Simulation summary

amorphous multicomponent oxide with In, Ga and Zn cations in a mole ratio of 4:1:1, In atom (with a share of the trapped electrons; neighbours O at 2.14, 2.26, 2.31 and 2.35 Å; nearest metal In at 3.37 Å; 4.13 Å from the defect) at interstitial H (charge -1; as a hydroxyl; nearest metals Zn at 2.3 Å, In at 2.6 Å, In at 2.6 Å, Zn at 2.9 Å and In at 3.0 Å) by r2SCAN (remark: not checked against measurements; a learned potential made the glass; it may ionize in a larger cell; metals trap two of the electrons, and in HSE06 such forms are almost never as stable as charge +1; without the cell's charged background, about 0.2 eV higher per unit of positive charge; with the core hole its sign may differ) -> initial-state In 1s core-level shift (CLS) from the mean In binding energy in the defect-free film 0.10 eV, ΔEB(In 1s, initial state) with respect to the same site in the defect-free cell -0.10 eV
amorphous multicomponent oxide with In, Ga and Zn cations in a mole ratio of 5:1:6, In atom (bonded to 6 O; 3.39 Å from the defect) at an O vacancy (charge 0; the missing O was bonded to 2 In and 2 Zn; nearest metals In at 1.6 Å, In at 1.9 Å, Zn at 2.3 Å, Zn at 2.7 Å and Zn at 2.9 Å) by r2SCAN (remark: not checked against measurements; a learned potential made the glass; with the core hole its sign may differ) -> initial-state In 1s core-level shift (CLS) from the mean In binding energy in the defect-free film -0.26 eV, ΔEB(In 1s, initial state) with respect to the same site in the defect-free cell -0.05 eV
amorphous In-Ga-Zn oxide (In:Ga:Zn = 2:1:2), In atom (bonded to 5 O; to 4 O without the defect; 2.52 Å from the defect) at interstitial H (charge -1; as a hydroxyl; nearest metals Zn at 2.4 Å, In at 2.5 Å, Zn at 2.7 Å, In at 2.9 Å and In at 3.0 Å) by r2SCAN (remark: not checked against measurements; a learned potential made the glass; it may ionize in a larger cell; metals trap two of the electrons, and in HSE06 such forms are almost never as stable as charge +1; without the cell's charged background, about 0.2 eV higher per unit of positive charge; with the core hole its sign may differ) -> initial-state In 1s core-level shift (CLS) from the mean In binding energy in the defect-free film 0.02 eV, ΔEB(In 1s, initial state) with respect to the same site in the defect-free cell -0.12 eV
amorphous InGaO_x (In/Ga = 2/1), In atom (bonded to 6 O; to 7 O without the defect; 2.37 Å from the defect) at an O vacancy (charge +2; the missing O was bonded to 2 In and 2 Ga; nearest metals Ga at 2.3 Å, Ga at 2.3 Å, In at 2.4 Å, In at 2.4 Å and In at 3.6 Å) by r2SCAN (remark: not checked against measurements; a learned potential made the glass; without the cell's charged background, about 0.2 eV higher per unit of positive charge; with the core hole its sign may differ) -> initial-state In 1s core-level shift (CLS) from the mean In binding energy in the defect-free film 0.00 eV, ΔEB(In 1s, initial state) with respect to the same site in the defect-free cell 0.03 eV
amorphous InGaO_x (In/Ga = 1/1), In atom (bonded to 6 O; to 5 O without the defect; 3.83 Å from the defect) at an O vacancy holding two H (charge 0; as two H on metals; the missing O was bonded to 2 In and 2 Ga; nearest metals Ga at 2.2 Å, Ga at 2.2 Å, In at 2.3 Å, In at 2.8 Å and In at 3.4 Å) by r2SCAN (remark: not checked against measurements; a learned potential made the glass; with the core hole its sign may differ) -> initial-state In 1s core-level shift (CLS) from the mean In binding energy in the defect-free film -0.14 eV, ΔEB(In 1s, initial state) with respect to the same site in the defect-free cell -0.04 eV
amorphous InZnO_x (In/Zn = 5/1), In atom (bonded to 5 O; to 6 O without the defect; 3.69 Å from the defect) at interstitial H (charge -1; as H on metal; nearest metals In at 1.7 Å, In at 1.8 Å, In at 2.7 Å, Zn at 3.4 Å and Zn at 3.6 Å) by r2SCAN (remark: not checked against measurements; a learned potential made the glass; usually not the lowest form at this charge; without the cell's charged background, about 0.2 eV higher per unit of positive charge; with the core hole its sign may differ) -> initial-state In 1s core-level shift (CLS) from the mean In binding energy in the defect-free film -0.16 eV, ΔEB(In 1s, initial state) with respect to the same site in the defect-free cell -0.02 eV
amorphous InZnO_x (In/Zn = 1/5), In atom (bonded to 6 O; 2.74 Å from the defect) at interstitial H (charge +1; as a hydroxyl; nearest metals Zn at 2.3 Å, Zn at 2.4 Å, In at 2.5 Å, In at 2.7 Å and Zn at 2.9 Å) by r2SCAN (remark: not checked against measurements; a learned potential made the glass; without the cell's charged background, about 0.2 eV higher per unit of positive charge; with the core hole its sign may differ) -> initial-state In 1s core-level shift (CLS) from the mean In binding energy in the defect-free film 0.33 eV, ΔEB(In 1s, initial state) with respect to the same site in the defect-free cell 0.10 eV
amorphous multicomponent oxide with In, Ga and Zn cations in a mole ratio of 1:1:4, In atom (bonded to 6 O; 3.70 Å from the defect) at an O vacancy holding one H (charge +1; as H on metal; the missing O was bonded to 1 In and 3 Zn; nearest metals Zn at 1.8 Å, Zn at 1.8 Å, Zn at 2.0 Å, In at 2.4 Å and Ga at 3.6 Å) by r2SCAN (remark: not checked against measurements; a learned potential made the glass; without the cell's charged background, about 0.2 eV higher per unit of positive charge; with the core hole its sign may differ) -> initial-state In 1s core-level shift (CLS) from the mean In binding energy in the defect-free film 0.08 eV, ΔEB(In 1s, initial state) with respect to the same site in the defect-free cell -0.06 eV
amorphous In-Ga-Zn oxide (In:Ga:Zn = 3:1:1), In atom (bonded to 5 O; 3.97 Å from the defect) at an O vacancy with one H 2.8 Å away (charge -1; as H on metal; the missing O was bonded to 3 In and 1 Ga; the metals nearest to the vacant site are Ga at 1.4 Å, In at 2.0 Å, In at 2.5 Å, In at 3.6 Å and Ga at 3.9 Å) by r2SCAN (remark: not checked against measurements; a learned potential made the glass; metals trap two of the electrons, and in HSE06 such forms are almost never as stable as charge +1; without the cell's charged background, about 0.2 eV higher per unit of positive charge; with the core hole its sign may differ) -> initial-state In 1s core-level shift (CLS) from the mean In binding energy in the defect-free film 0.10 eV, ΔEB(In 1s, initial state) with respect to the same site in the defect-free cell -0.04 eV
low-density amorphous InGaZnO₄ (5.53 g/cm³), In atom (bonded to 5 O and 1 H; to 6 O without the defect; 1.89 Å from the defect) at an O vacancy holding one H (charge -1; as H on metal; the missing O was bonded to 3 In and 1 Zn; nearest metals Zn at 2.1 Å, In at 2.3 Å, In at 2.5 Å, In at 2.5 Å and In at 2.8 Å) by r2SCAN (remark: not checked against measurements; a learned potential made the glass; it may ionize in a larger cell; metals trap two of the electrons, and in HSE06 such forms are almost never as stable as charge +1; without the cell's charged background, about 0.2 eV higher per unit of positive charge; with the core hole its sign may differ) -> initial-state In 1s core-level shift (CLS) from the mean In binding energy in the defect-free film 0.08 eV, ΔEB(In 1s, initial state) with respect to the same site in the defect-free cell -0.05 eV
amorphous InZnO_x (In/Zn = 1/1), In atom (bonded to 6 O; 3.66 Å from the defect) at an O vacancy (charge 0; the missing O was bonded to 2 In and 2 Zn; nearest metals In at 1.7 Å, In at 2.0 Å, Zn at 2.1 Å, Zn at 2.5 Å and In at 3.6 Å) by r2SCAN (remark: not checked against measurements; a learned potential made the glass; with the core hole its sign may differ) -> initial-state In 1s core-level shift (CLS) from the mean In binding energy in the defect-free film -0.05 eV, ΔEB(In 1s, initial state) with respect to the same site in the defect-free cell -0.02 eV
amorphous multicomponent oxide with In, Ga and Zn cations in a mole ratio of 2:1:3, In atom (bonded to 5 O; 3.99 Å from the defect) at an O vacancy (charge +2; the missing O was bonded to 2 In and 2 Zn; nearest metals Zn at 1.8 Å, In at 2.6 Å, Zn at 2.6 Å, In at 2.7 Å and In at 3.4 Å) by r2SCAN (remark: not checked against measurements; a learned potential made the glass; includes a lasting rearrangement of the glass; without the cell's charged background, about 0.2 eV higher per unit of positive charge; with the core hole its sign may differ) -> initial-state In 1s core-level shift (CLS) from the mean In binding energy in the defect-free film -0.27 eV, ΔEB(In 1s, initial state) with respect to the same site in the defect-free cell -0.27 eV
amorphous multicomponent oxide with In, Ga and Zn cations in a mole ratio of 3:2:1, In atom (bonded to 6 O; 3.23 Å from the defect) at an O vacancy holding two H (charge 0; as two H on metals; the missing O was bonded to 2 In and 1 Ga; nearest metals Ga at 2.0 Å, In at 2.0 Å, In at 2.2 Å, Ga at 3.2 Å and Ga at 3.4 Å) by r2SCAN (remark: not checked against measurements; a learned potential made the glass; with the core hole its sign may differ) -> initial-state In 1s core-level shift (CLS) from the mean In binding energy in the defect-free film -0.10 eV, ΔEB(In 1s, initial state) with respect to the same site in the defect-free cell -0.13 eV
amorphous multicomponent oxide with In, Ga and Zn cations in a mole ratio of 1:3:6, In atom (bonded to 5 O; 3.42 Å from the defect) at interstitial H (charge -1; as H on metal; nearest metals Zn at 1.7 Å, Zn at 1.7 Å, Zn at 3.1 Å, Zn at 3.1 Å and Zn at 3.3 Å) by r2SCAN (remark: not checked against measurements; a learned potential made the glass; usually not the lowest form at this charge; without the cell's charged background, about 0.2 eV higher per unit of positive charge; with the core hole its sign may differ) -> initial-state In 1s core-level shift (CLS) from the mean In binding energy in the defect-free film -0.12 eV, ΔEB(In 1s, initial state) with respect to the same site in the defect-free cell 0.10 eV
amorphous multicomponent oxide with In, Ga and Zn cations in a mole ratio of 3:1:2, In atom (bonded to 4 O and 1 H; to 5 O without the defect; 1.92 Å from the defect) at interstitial H (charge -1; as H on metal; nearest metals Ga at 1.7 Å, In at 1.9 Å, In at 2.3 Å, Zn at 3.2 Å and Ga at 3.5 Å) by r2SCAN (remark: not checked against measurements; a learned potential made the glass; usually not the lowest form at this charge; without the cell's charged background, about 0.2 eV higher per unit of positive charge; with the core hole its sign may differ) -> initial-state In 1s core-level shift (CLS) from the mean In binding energy in the defect-free film 0.49 eV, ΔEB(In 1s, initial state) with respect to the same site in the defect-free cell 0.09 eV
amorphous InZnO_x (In/Zn = 2/1), In atom (with a share of the trapped electrons; neighbours O at 2.11, 2.12, 2.18 and 2.28 Å; nearest metal Zn at 3.07 Å; 2.79 Å from the defect) at interstitial H (charge -1; as a hydroxyl; nearest metals Zn at 2.4 Å, Zn at 2.7 Å, Zn at 2.7 Å, In at 2.8 Å and In at 2.9 Å) by r2SCAN (remark: not checked against measurements; a learned potential made the glass; it may ionize in a larger cell; metals trap two of the electrons, and in HSE06 such forms are almost never as stable as charge +1; includes a lasting rearrangement of the glass; without the cell's charged background, about 0.2 eV higher per unit of positive charge; with the core hole its sign may differ) -> initial-state In 1s core-level shift (CLS) from the mean In binding energy in the defect-free film 0.34 eV, ΔEB(In 1s, initial state) with respect to the same site in the defect-free cell 0.57 eV
amorphous multicomponent oxide with In, Ga and Zn cations in a mole ratio of 4:2:3, In atom (neighbours O at 2.06, 2.10, 2.11, 2.11 and 2.28 Å; nearest metal Zn at 2.99 Å; 2.26 Å from the defect) at an O vacancy (charge +2; the missing O was bonded to 4 In; nearest metals In at 2.3 Å, In at 2.5 Å, In at 2.6 Å, Zn at 3.2 Å and In at 3.4 Å) by r2SCAN (remark: not checked against measurements; a learned potential made the glass; without the cell's charged background, about 0.2 eV higher per unit of positive charge; with the core hole its sign may differ) -> initial-state In 1s core-level shift (CLS) from the mean In binding energy in the defect-free film -0.09 eV, ΔEB(In 1s, initial state) with respect to the same site in the defect-free cell 0.33 eV
amorphous InGaO_x (In/Ga = 1/2), In atom (bonded to 5 O; 2.89 Å from the defect) at interstitial H (charge -1; as a hydroxyl; nearest metals Ga at 2.4 Å, Ga at 2.5 Å, Ga at 2.8 Å, In at 2.9 Å and In at 3.2 Å) by r2SCAN (remark: not checked against measurements; a learned potential made the glass; metals trap two of the electrons, and in HSE06 such forms are almost never as stable as charge +1; includes a lasting rearrangement of the glass; without the cell's charged background, about 0.2 eV higher per unit of positive charge; with the core hole its sign may differ) -> initial-state In 1s core-level shift (CLS) from the mean In binding energy in the defect-free film -0.14 eV, ΔEB(In 1s, initial state) with respect to the same site in the defect-free cell 0.03 eV
amorphous In-Ga-Zn oxide (In:Ga:Zn = 1:4:1), In atom (bonded to 5 O; 3.58 Å from the defect) at interstitial H (charge -1; as H on metal; nearest metals Ga at 1.7 Å, Ga at 1.8 Å, Ga at 2.7 Å, Ga at 2.9 Å and Zn at 3.2 Å) by r2SCAN (remark: not checked against measurements; a learned potential made the glass; usually not the lowest form at this charge; without the cell's charged background, about 0.2 eV higher per unit of positive charge; with the core hole its sign may differ) -> initial-state In 1s core-level shift (CLS) from the mean In binding energy in the defect-free film -0.14 eV, ΔEB(In 1s, initial state) with respect to the same site in the defect-free cell 0.00 eV
amorphous multicomponent oxide with In, Ga and Zn cations in a mole ratio of 5:1:3, In atom (neighbours O at 2.03, 2.09, 2.12 and 2.39 Å; H at 1.80 Å; nearest metal Zn at 3.25 Å; 1.8 Å from the defect) at an O vacancy holding two H (charge 0; as two H on metals; the missing O was bonded to 2 In, 1 Ga and 1 Zn; nearest metals Zn at 2.1 Å, Ga at 2.1 Å, In at 2.2 Å, In at 2.3 Å and In at 3.4 Å) by r2SCAN (remark: not checked against measurements; a learned potential made the glass; with the core hole its sign may differ) -> initial-state In 1s core-level shift (CLS) from the mean In binding energy in the defect-free film -0.25 eV, ΔEB(In 1s, initial state) with respect to the same site in the defect-free cell 0.00 eV
amorphous In-Ga oxide (In:Ga = 1:5), In atom (bonded to 6 O; 3.46 Å from the defect) at interstitial H (charge +1; as a hydroxyl; nearest metals Ga at 2.4 Å, Ga at 2.5 Å, Ga at 2.6 Å, Ga at 3.0 Å and Ga at 3.4 Å) by r2SCAN (remark: not checked against measurements; a learned potential made the glass; without the cell's charged background, about 0.2 eV higher per unit of positive charge; with the core hole its sign may differ) -> initial-state In 1s core-level shift (CLS) from the mean In binding energy in the defect-free film 0.12 eV, ΔEB(In 1s, initial state) with respect to the same site in the defect-free cell 0.14 eV
amorphous In-Ga-Zn oxide (In:Ga:Zn = 1:2:1), In atom (neighbours O at 2.11, 2.14, 2.14, 2.14 and 2.34 Å; nearest metal Ga at 3.12 Å), defect-free, quenched sample 6 by r2SCAN (remark: not checked against measurements; a learned potential made the glass) -> initial-state In 1s core-level shift (CLS) from the mean In binding energy in the defect-free film 0.23 eV
amorphous multicomponent oxide with In, Ga and Zn cations in a mole ratio of 2:1:1, In atom (bonded to 6 O; to 7 O without the defect; 2.44 Å from the defect) at an O vacancy (charge +2; the missing O was bonded to 3 In and 1 Zn; nearest metals In at 2.2 Å, In at 2.4 Å, In at 2.4 Å, Zn at 2.9 Å and Ga at 3.5 Å) by r2SCAN (remark: not checked against measurements; a learned potential made the glass; includes a lasting rearrangement of the glass; without the cell's charged background, about 0.2 eV higher per unit of positive charge; with the core hole its sign may differ) -> initial-state In 1s core-level shift (CLS) from the mean In binding energy in the defect-free film -0.03 eV, ΔEB(In 1s, initial state) with respect to the same site in the defect-free cell 0.34 eV
amorphous In-Ga-Zn oxide (In:Ga:Zn = 1:1:2), In atom (bonded to 5 O; 3.64 Å from the defect) at interstitial H (charge -1; as H on metal; nearest metals Ga at 1.7 Å, In at 1.9 Å, Zn at 2.8 Å, Zn at 2.9 Å and Zn at 3.2 Å) by r2SCAN (remark: not checked against measurements; a learned potential made the glass; usually not the lowest form at this charge; without the cell's charged background, about 0.2 eV higher per unit of positive charge; with the core hole its sign may differ) -> initial-state In 1s core-level shift (CLS) from the mean In binding energy in the defect-free film 0.14 eV, ΔEB(In 1s, initial state) with respect to the same site in the defect-free cell -0.16 eV